Q: What does MS2 give for a neutral Hf vacancy (site 1 of 2) in Hf$_{2}$GeSiO$_{8}$ in C2 (simulation box of 24 atoms)?
A: The total spin moment m$_{s}$ of the cell is 4 Bohr magnetons and the max. atomic spin moment m$_{s}$ is 0.624 Bohr magnetons.

Q: What does HISS give for MgCdSSe in Cm?
A: The theoretical largest spacing between adjacent energy levels near the Fermi level is 3.064 eV and the theoretical E$_{LUMO}$ − E$_{HOMO}$ is 3.064 eV.

Task: estimate the HSE06 result for Nb substituting for Al (site 3 of 3) in Al4CO4 in Cmc21 (4.17% Nb).
Answer: theoretical largest spacing between adjacent energy levels near the Fermi level 2.279 eV, theoretical E$_{LUMO}$ − E$_{HOMO}$ 1.989 eV and total spin moment m$_{s}$ of the cell 2 Bohr magnetons

Task: estimate the r2SCAN result for Ba2AgZn3Sn4 in P-4m2.
Answer: lattice parameter along the a axis 4.770 angstrom and lattice parameter c 11.38 angstrom

Task: estimate the HSE06 result for Ti substituting for Nb in Cu3Nb2O8 in P-1 (1 in 4) (remark: not the ground state; doubtful: it includes the strain energy of another functional's geometry).
Answer: ΔE$_{sub}$ 1.31 eV

Task: estimate the PBEsol result for Sc$_{4}$FeCoSi$_{2}$Ge$_{2}$ in Cm.
Answer: formation energy -0.88 eV/atom

Q: What does r²SCAN+D4 give for a (11$\bar{2}$0)-oriented surface of Ba$_{4}$SSe$_{3}$ in R$\bar{3}$m (9.2 Å thick film)?
A: The surface energy per unit area is 0.71 J/m².

Task: estimate the HLE16 result for a (110) thin film of SrSiAs$_{2}$ (about 10 Å thick, orientation given in the ordered crystal's axes, with antimony in place of the outermost arsenic).
Answer: EA 4.09 eV